hydrogen interstitial (H_i) in a-In-Sn-Zn-O with In:Sn:Zn = 1:1:1, 150-atom cell, configuration 1, Fermi energy at the conduction band edge, ½H2 reference by HSE06 (relaxed in HSE06) (remark: a learned potential made the glass; the activation energy is too high, to judge by measurements on In-Ga-Zn oxides) => ΔEf(min) + ΔEm(long-range) for charge state +1 0.00 eV